First-principles data

According to the study of adsorption in HSE06+D4 (starting from r2SCAN+rVV10's structures), the (112) D022 Ga3Nb surface has an adsorption energy of H by HSE06+D4 of -0.41 eV.

According to r2SCAN, orthorhombic Y5InAs4 (yttrium indium arsenide) (Cmcm) has a formation energy of -1.6 eV per atom.

According to the study of adsorption in HSE06 (starting from r2SCAN's structures), the (0001) surface of MnAs2O6 (P63/mcm) (slab: large) has an adsorption energy of H by HSE06 of 1.25 eV.

At the r2SCAN level, the (100) facet of cubic KMoO3 (potassium molybdenum oxide) (Pm-3m) shows an adsorption energy of whole H2 in r2SCAN of -0.22 eV.

According to r2SCAN+rVV10, orthorhombic In4Se5 (indium selenide) (Pbcm) has a mean surface energy of the equilibrium shape of 0.29 J/m², a share of the equilibrium shape on its main form of face of 54 %, a flatness of the equilibrium shape of 2.32, an elongation of the equilibrium shape of 1.09, a sphericity of the equilibrium shape of 0.78 and a formation energy of a 5 nm particle of -0.531 eV per atom.

At the r2SCAN+rVV10 level, tetragonal CuAlP4 (copper aluminum phosphide) (P4_2/n) shows a magnetic moment of 0.0 μB per atom.

At the r2SCAN level, iridarsenite (iridium diarsenide) shows a formation energy of -0.6 eV per atom.

At the HSE06 with spin-orbit coupling level, Li2Sn2TeSe2 (R-3m) shows an excess of the least direct gap over the band gap by HSE06 with spin-orbit coupling of 0.00 eV and a narrowing of HSE06's band gap by spin-orbit coupling of 0.12 eV.